DFT results

| Compound | Symmetry | System | Method | Calculated energy band gap [eV] |
|---|---|---|---|---|
| Al5P2As2Sb | Cm | (010) slab, 6.0 Å film | optB86b-vdW | 0.35 |